When rhombohedral germanium telluride is calculated with PBEsol (remark: doubtful: it includes the strain energy of another functional's geometry), the formation enthalpy is -0.08 eV/atom. Measurements on GeTe (R3m) find a formation enthalpy of -7.8 kcal/mol (298 K).